Calculated properties

With harmonic transition-state theory on optB88-vdW//rev-vdW-DF2, we obtain for Rh(acac)(CO)2(a) → Rh(acac)(CO)(a) + CO(a) over Rh(111) carrying a preadsorbed Al layer of 11.4 per nm² (1.57 nm² cell, acac: acetylacetonate) (remark: the same calculation in rev-vdW-DF2 missed its lab check on clean surfaces' barriers; the surface itself rearranges; a bond is so stretched that an adsorbate may be little more than its pieces; it may split as it lands; the layer has a lower arrangement that the search missed; the search may have missed a lower arrangement of the layer; may be too fast, as any rise to the separated fragments isn't counted) a log10 of the forward rate constant in s⁻¹ (200 °C) of 4.9, a log10 of the forward rate constant in s⁻¹ (300 °C) of 6.2 and a log10 of the forward rate constant in s⁻¹ (400 °C) of 7.2.
Calculations on a complex of an interstitial H atom and Al at the Si position in zircon-type ZrSiO4 (charge -1, spin 1/2, about C1 symmetry, nucleus: Si with 4 O at 1.62 to 1.63 Å, 2.98 Å from the atom with the most spin) with DFT-HSE06 (remark: this charge is never the stable one) yield a net spin on the atom (in its Voronoi cell) of 0.000 electrons.
With ωB97M-V//ωB97X-D3(BJ), we obtain for the protonolysis reaction Si(CH3)2(OCH3)2(g) + CH3OH(g) → Si(CH3)(OCH3)3(g) + CH4(g) a Eckart tunneling factor at the highest transition state (100 °C) of 2.2, a Eckart tunneling factor at the highest transition state (200 °C) of 1.6, a Eckart tunneling factor at the highest transition state (300 °C) of 1.4 and a Eckart tunneling factor at the highest transition state (400 °C) of 1.2.
With TASK on r2SCAN+rVV10 geometries, we obtain for HfS2 (P-3m1) with Cl on 5.56% of the S sites (1.7×10²¹ cm⁻³) (bulk layered crystal, periodic array of neutral dopants, at the undoped r2SCAN+rVV10 lattice, no spin-orbit coupling) (remark: the same calculation in HSE06 missed its lab check) a computed change in the band gap on doping (between the host-like band edges) of 0.104 eV.
With r2SCAN ΔSCF on r2SCAN+rVV10 geometries, we obtain for a surface Ge atom (bonded to 3 Ge, and to C of the adsorbate; 0.5 Å below the adsorbate-free surface's top heavy atom) beside intact adsorbed Pt(MeCp)Me3 on Ge(100)-p(2×2) (clean, buckled dimers) (adsorbate coverage of 0.78 per nm²) (remark: its lab check passed, but had no case like this; partly dissociated, with a bond stretched by over 18%; a 3p hole stands in for the 3d one; at best metastable, as a reacted form is lower) a core-level Ge 3d5/2 binding energy (from the vacuum level of the adsorbate-free surface, calibrated to one measured line) of 33.90 eV, a core-level Ge 3d5/2 binding-energy shift (relative to the substrate's own line) of 0.10 eV, an initial-state part of the Ge 3d5/2 shift (relative to the substrate's own line) of 0.04 eV and a final-state (screening) part of the Ge 3d5/2 shift (relative to the substrate's own line) of 0.06 eV.
With HISS, we obtain for Mn on Si's site in 3C-SiC (F-43m) (net spin 3 μB at charge 0 and 4 μB at charge -1) (remark: such values missed their lab check) a relaxation energy (charge 0, from the geometry of charge -1) of 0.33 eV, a Huang Rhys factor (charge 0, from the geometry of charge -1) of 5.2, an effective phonon energy (charge 0, along the 0/-1 configuration coordinate) of 55 meV, a relaxation energy (charge -1, from the geometry of charge 0) of 0.35 eV, a Huang Rhys factor (charge -1, from the geometry of charge 0) of 5.5 and an effective phonon energy (charge -1, along the 0/-1 configuration coordinate) of 57 meV.
Calculations on wurtzite GaN with Ca on 25% of the cation sites and Nb on 12.5% of the cation sites (stress-free, one quasi-random Ga30Ca12Nb6N48 cell, lowest unconstrained path found for polarization reversal in 48 formula units) with DFT-r2SCAN (remark: not checked against measurements) yield a switching barrier of 49.6 meV per formula unit.
Calculations on a complex of Fe at the Ga position and B at the Ga position in GaN (charge 0, spin 5/2, about C1 symmetry, nucleus: N with 3 Ga at 1.95 Å and 1 Fe at 1.96 Å, 1.96 Å from the atom with the most spin) with DD-PBE0 on HSE06 geometries yield an isotropic ¹⁴N hyperfine coupling a of 5.16 MHz, an axial ¹⁴N hyperfine coupling b (A∥ = a + 2b) of 1.03 MHz, a quadrupole coupling eQVzz/h of ¹⁴N of -0.77 MHz and a net spin on the atom (in its Voronoi cell) of 0.182 electrons.
With a mean-field microkinetic model on RPBE//rev-vdW-DF2 (worse than guessing on published processes), we obtain for thermal Mo ALD on Mo(111) using sequential pulses of CpMo(CO)2(NO), O3 and H2 (doses: 10 Pa for 2 s then 100 Pa for 10 s then 100 Pa for 10 s, with 5 s purges) (remark: this model missed its lab check; the precursor already loosens a ligand as it lands; the model has no sink for the precursor's carbon, so any that stays limits growth; saturation is unsure, as dense layers rebuild the surface; no growth of Mo, with solid Mo4O11 favoured; that may be false, as this functional puts deposition too far uphill; the outcome rests on a by-product's vapour pressure, which is very unsure) a net Mo growth per cycle (300 °C) of -0.10 atoms/nm².
Calculations on the fourth transition state (TS4) of HF2⁻ attack on the Si-N bond of the silicon nitride model cluster SiF3-NHSiH3 in water (6 further explicit waters, etchant at 1 mol/L, associative path; at this point: Si-F forms) with ωB97M-V/SMD//B3LYP-D4 yield a Si-N Wiberg bond order (bond to the leaving group) of 0.50, an intrinsic atomic orbital charge on the central Si of 1.96 e, an intrinsic atomic orbital charge on the leaving N of -0.94 e and a Si-F Wiberg bond order (forming bond) of 0.11.
With r2SCAN+rVV10, we obtain for the band of the antisymmetric deformation of CH3 bonded to N (the higher in wavenumber of 2 such; 2 modes per cell) at the reacting site after the step SiMe3* → SiMe2* + Me* (earlier: SiMe3(NMe2) dissociates at its bond to NMe2) on Ir(111) (clean) (1.0 nm² surface cell) (remark: such values missed their lab check in r2SCAN+rVV10; the product may have lower forms) a harmonic wavenumber of the band's lowest mode of 1448 cm-1 and a harmonic wavenumber of the band's highest mode of 1464 cm-1.
With G0W0@ωB97X-D3(BJ)//ωB97X-D3(BJ), we obtain for gaseous SiMe(CF3) (name: methyl(trifluoromethyl)silicon) a binding energy of occupied level 7 (counted from the highest, with levels of like energy grouped) of 15.6 eV, a binding energy of occupied level 8 (counted from the highest, with levels of like energy grouped) of 16.5 eV, a binding energy of occupied level 9 (counted from the highest, with levels of like energy grouped) of 19.6 eV and a binding energy of occupied level 10 (counted from the highest, with levels of like energy grouped) of 19.6 eV.
With r2SCAN+rVV10, we obtain for polar orthorhombic (Pca21) HfO2 with Mg on 3.12% of the cation sites and Mo on 3.12% of the cation sites (stress-free, one quasi-random Hf30MgMoO64 cell, uniform polarization reversal with the polar and spacer layers swapping roles) (remark: this method missed its lab check; another path to the same state is lower; real films switch at far lower fields) an intrinsic coercive field from the path's steepest slope (forward) of 13.0 MV/cm and an intrinsic coercive field from the path's steepest slope (backward) of 13.1 MV/cm.
Calculations on the band of the Si-H stretch of SiH bonded to two Cl and Si (one mode per cell) at the reacting site after the step SiHCl3(g) → SiHCl2* + Cl* (at two neighbouring top atoms (bare Si and bare Si)) on H/Si(111) (H-capped everywhere but the reacting site) (1.2 nm² surface cell) with rev-vdW-DF2 (remark: the product may have lower forms) yield a harmonic wavenumber of 2149 cm-1.
Calculations on N_O defect near the interface between amorphous SiO2 and the amorphous InGaZnO4 beneath it (layer: amorphous InGaZnO4, distance from interface 1: 2.5 Å, bonded atoms: 1 Ga + 1 In + 1 Zn) with DFT-HSE06 (remark: one site in one model; includes a wider rearrangement of the stack; not converged with the cell's size; this method missed its lab check) yield an effective correlation energy U (charge +1) of -0.95 eV and an effective correlation energy U (charge 0) of 0.20 eV.
With ωB97M-V/SMD//B3LYP-D4, we obtain for the aqueous cleavage of the Ge-N bond of GeF3-NH2 (a cluster model of the oxidised surface of a nitride of Ge) by OH⁻ (3 further explicit waters, etchant at 1 mol/L, associative path) (remark: this method missed its lab check) a Gibbs energy barrier at 25 °C (largest rise from the reactants or any minimum reached first) of 45.6 kJ/mol and a log10 of the Eyring rate per bond in s⁻¹ (25 °C, 1 mol/L of etchant) of 4.8.
Calculations on F on O's site next to Ga on Al's site in α-Al2O3 (R-3c) (in its lowest form at each charge) with DD-r2SCAN (remark: its two charges lie on unlike sites or axes; not checked against measurements) yield a transition level above valence band (+1/-1) of 7.98 eV, a pressure coefficient of the transition level's height above the valence band (+1/-1) of 30 meV/GPa and a pressure coefficient of the transition level's depth below the conduction band (+1/-1) of 20 meV/GPa.
With LAK on r2SCAN geometries, we obtain for a Zn atom (bonded to 4 O at 1.91 to 2.00 Å) in a-Ga-Zn-O (cation ratio Ga:Zn = 1:2) (pristine, quenched model 3) (remark: such values missed their lab check; a learned potential made the glass) a quadrupole coupling C_Q of ⁶⁷Zn of 15.3 MHz.
With DD-r2SCAN, we obtain for vanadium at the La position in hexagonal La2O3 (spin state with total moment 0 μB for defect charge +2 and 1 μB for defect charge +1) a mass-weighted displacement ΔQ between the charge states (+2/+1) of 2.94 amu^½ Å and a largest displacement of an atom between the charge states (+2/+1) of 0.19 Å.
With HSE06 on r2SCAN geometries, we obtain for an O atom (bonded to 4 In; 2.69 Å from the defect) at interstitial H (charge -1; as a hydroxyl; nearest metals Zn at 2.6 Å, In at 2.7 Å, In at 3.0 Å, In at 3.1 Å and In at 3.1 Å) in amorphous indium gallium zinc oxide with an atomic ratio of In:Ga:Zn = 2:1:1 (remark: such values missed their lab check; a learned potential made the glass; metals trap two of the electrons, and in HSE06 such forms are almost never as stable as charge +1; includes a lasting rearrangement of the glass) a quadrupole coupling C_Q of ¹⁷O of 3.36 MHz.
Calculations on the reaction HF(g) → HF(surface, split or whole) on rearranged surface-fluorinated wz-ZnO(10-10) slab bearing F, with HF adsorbed at an areal density of 4.5 nm⁻² (1.34 nm² supercell) with RPBE//r2SCAN+rVV10 (remark: not checked against measurements; a rebuilt layer, which a real surface needn't reach) yield a mean reaction energy (from zero up to this coverage) of -0.18 eV and a mean reaction energy (from 3.0 per nm² up to this coverage) of -0.68 eV.
Calculations on an In atom (bonded to 5 O; 3.48 Å from the defect) at an O vacancy with one H 4.0 Å away (charge -1; as H on metal; the missing O was bonded to 4 In; the metals nearest to the vacant site are In at 1.7 Å, In at 1.9 Å, In at 2.0 Å, Zn at 3.7 Å and Ga at 3.8 Å) in amorphous indium gallium zinc oxide with an atomic ratio of In:Ga:Zn = 4:1:1 with DFT-r2SCAN (remark: such values missed their lab check, which had only other elements; a learned potential made the glass; metals trap two of the electrons, and in HSE06 such forms are almost never as stable as charge +1) yield a quadrupole coupling C_Q of ¹¹⁵In of 284 MHz and a field-gradient asymmetry η of 0.41.
Calculations on an As vacancy near the interface of pseudomorphic Al0.25Ga0.75As on GaAs(001) (d = 0.7 Å from interface 1 into GaAs, NN: 4 Ga) with DFT-HSE06 (remark: one site in one model; this method missed its lab check) yield a transition level above valence band of GaAs (+1/-1) of 0.67 eV, a transition level below conduction band of GaAs (+1/-1) of 0.58 eV, a transition level above valence band of Al0.25Ga0.75As (+1/-1) of 0.81 eV and a transition level below conduction band of Al0.25Ga0.75As (+1/-1) of 0.76 eV.
With ωB97M-V//ωB97X-D3(BJ), we obtain for the gas-phase dissociation ScCp2(SH)⁺ → ScCp2 + SH⁺ (remark: not checked against measurements) a dissociation energy at 0 K of 6.27 eV.